First-principles data

1. diffusion of the pair of substitutional S and a vacancy on Si sites along the (103)[010] symmetric tilt grain boundary in C11b MoSi2: r2SCAN (remark: not checked against measurements) segregation energy referenced to the identical defect in bulk MoSi2 (negative values favor segregation) -1.40 eV